Ag2RbSbTe4 (I-42m) | PET-OMAD-S (machine-learned potential) (remark: without LO-TO splitting) | highest optical phonon frequency at Γ: 186 cm⁻¹
Cd3SeTe2 (I-4m2), under 1.5 GPa pressure | PBEsol | ΔV/V0: -3.044 %